First-principles data

* Ruddlesden-Popper Sr2TiO4 in I4/mmm, Sc substituting for Sr, 1 in 10: PBEsol (remark: doubtful) net spin magnetic moment per cell 0.111 μ_B, largest local magnetic moment (spin contribution) 0.017 μ_B
* lithium cadmium gallium sulfide LiCd2GaS4 in I-42m, neutral vacant gallium site, 32-atom simulation cell: LAK net spin magnetic moment per cell 3 μ_B, largest local magnetic moment (spin contribution) 0.412 μ_B
* beta-cristobalite O2Si in I-42d, iridium dopant on a silicon site, 6.25% Ir-doped: Hartree-Fock net spin magnetic moment per cell 3 μ_B, largest local magnetic moment (spin contribution) 1.871 μ_B
* lithium niobite (LiNbO2), nickel dopant on a niobium site, 1/8 substitution: RS-DDH (remark: doubtful: the moment doesn't fit the electron count, so bands are partly filled on this k-mesh) net spin magnetic moment per cell 1.5 μ_B, largest local magnetic moment (spin contribution) 1.049 μ_B